Simulation summary

- monoclinic Y3CTe2 (No. 15): r²SCAN+rVV10 electrons per atom (filled shells, Y 4d) 2.0, electrons per atom (filled shells, C 2p) 3.4, band centre from the Fermi level (filled shells, C 2p) -2.26 eV, electrons per atom (filled shells, Te 5s) 1.6, band centre from the Fermi level (filled shells, Te 5s) -12.46 eV, electrons per atom (filled shells, Te 5p) 4.5
- YPd2Al5 (Immm): DFT (r2SCAN) electrons per atom (filled shells, Y 4d) 2.0, band centre from the Fermi level (filled shells, Y 4d) -2.33 eV, electrons per atom (filled shells, Pd 4d) 9.3, band centre from the Fermi level (filled shells, Pd 4d) -4.46 eV, electrons per atom (filled shells, Al 3p) 2.2, band centre from the Fermi level (filled shells, Al 3p) -3.70 eV